Simulation summary

Nb$_2$MoVO$_8$ [Pm] (uniaxial [100] strain of +2%) was studied in GGA-PBEsol, where its atomic volume equals 11.0 A^3/atom.